{"compound": "monoclinic HfO2", "space_group": "P21/c", "system": "Fe on Hf's site, net spin 4 μB at charge 0 and 5 μB at charge -1", "method": "DFT (r2SCAN)", "remark": "the spin is unsure; such energies were too low in their lab check", "vertical emission energy for recombination of a conduction band electron with the defect in charge state 0 [eV]": 2.87}